First-principles data

Formula  Symmetry  Theory  Volume [Å³/atom]
SrGeSe3  P21/c, #14  r2SCAN+rVV10  27
orthorhombic InLiSe2  -  r2SCAN+rVV10  26
Ca10As6O24S  P-3, #147  r2SCAN  14
In5Ni3La2  Cmc21, #36  r2SCAN  21